At the harmonic transition-state theory on optB88-vdW//rev-vdW-DF2 level, the reaction CH3CH2CH2* → CH3CH2CH* + H* on Rh(211) (remark: the same calculation in rev-vdW-DF2 missed its lab check on barriers) shows a log10 of the forward rate constant in s⁻¹ at 200 °C of 10.3, a log10 of the forward rate constant in s⁻¹ at 300 °C of 10.8, a log10 of the forward rate constant in s⁻¹ at 400 °C of 11.1 and a base-10 logarithm of the per-site reverse rate constant in s⁻¹ at 300 °C and unit coverages of 8.1.

At the harmonic transition-state theory on r2SCAN+rVV10//rev-vdW-DF2 level, the reaction Mo(N(CH3)2)2* + H* → Mo(N(CH3)2)* + HN(CH3)2* on Mo(111) (remark: the same calculation in rev-vdW-DF2 missed its lab check on barriers; a lower minimum lies just before the saddle) shows a log10 k_fwd (s⁻¹ per site, unit coverages) at 200 °C of -2.6, a log10 k_fwd (s⁻¹ per site, unit coverages) at 300 °C of 0.3 and a log10 k_fwd (s⁻¹ per site, unit coverages) at 400 °C of 2.4.

At the harmonic transition-state theory on rev-vdW-DF2 level, RuHCl(CO)3* → RuCl(CO)3* + H* on Ru(0001) (remark: this method missed its lab check on barriers; a ligand is bound by another atom than usual) shows a log10 of the forward rate constant in s⁻¹ at 200 °C of 11.2, a log10 of the forward rate constant in s⁻¹ at 300 °C of 11.7 and a log10 of the forward rate constant in s⁻¹ at 400 °C of 12.1.

At the harmonic transition-state theory on rev-vdW-DF2 level, the elementary step COH* + * → OH* + C* on Ir(211) (remark: this method missed its lab check on barriers) shows a log10 of the forward rate constant in s⁻¹ at 200 °C of -0.6, a log10 of the forward rate constant in s⁻¹ at 300 °C of 1.7, a log10 of the forward rate constant in s⁻¹ at 400 °C of 3.4 and a base-10 logarithm of the per-site reverse rate constant in s⁻¹ at 300 °C and unit coverages of 1.1.